An oxygen-on-antimony substitution (O_Sb) in GaSb-I (charge state +1, C_3v symmetry) was studied in HSE06 at r²SCAN's lattice, where its mean distance from O to 3 Ga neighbours (for the defect's O, 64-site cell, one k-point) equals 2.025 Å.

Within PBEsol at r²SCAN's lattice, an oxygen-on-arsenic substitution neighboring a copper-on-gallium substitution (O_As–Cu_Ga) in zinc-blende GaAs (charge state -1, C_3v symmetry) is found to have a mean distance from O to 3 Ga neighbours (for the defect's O, 64-site cell, one k-point) of 2.008 Å.